Simulation summary

According to PBE, AlPb (No. 166) has a theoretical VBM–CBM gap of 0.00 eV.

At the GW (G₀W₀@LDA) level, potassium tantalum oxide (KTaO3) (No. 221) (biaxially strained by +0.8% in the (001) plane) shows a theoretical VBM–CBM gap of 3.52 eV. Experimentally, unstrained KTaO3 (perovskite, Pm-3m) has a band gap of 3.5 eV (approximate).